We ran hybrid DFT (HSE06) on interstitial B in rutile GeO2 in P42/mnm (charge +3) and found that its nearest-neighbor B–O distance (4 O atoms) is 1.48 Å and its force constant k of the B–O stretch (4 nearest O atoms) is 10.6 eV/Å².